Simulation summary

1. orthorhombic Zr4V8W4CN7 in Fmm2, no. 42: r2SCAN+SOC (remark: doubtful: it includes the strain energy of another functional's geometry) ΔE_mix vs. Pmma ZrV2WN2 and Pmma ZrV2WC2 2.006 meV atom⁻¹